formula	system	method	remark	E_B(C 1s) (adsorbate-free surface E_vac = 0, calibrated to one experimental line) [eV]
α-cristobalite SiO2(101) slab with single (Q3) silanols at a coverage of 4.9 nm⁻²	C atom (in C4H10AlO4; bonded to 3 H and O) of the adsorbed product of the step O-AlMe(OiPr)* + O3 → O-Al(OiPr)(OOOMe)* (earlier: AlMe2(OiPr) monomer binds at O-H and loses Me as CH4), coverage = 0.61/nm2	r2SCAN ΔSCF on r2SCAN+rVV10 geometries	its lab check passed, but had no case like this; the product may have lower forms	292.63